{"compound": "Bi2 Pt1 Sr6(10-10)", "space_group": "P-62m", "system": "7.6 Å thick film", "method": "PET-OMat-S (machine-learned potential)", "surface energy per unit area [J/m2]": 0.4}